DFT results

## ZnTeSe4 (P2/c)
PET-OMAD-S (machine-learned potential) results
lowest zone-center optical phonon frequency (negative if imaginary): 29.58 cm^-1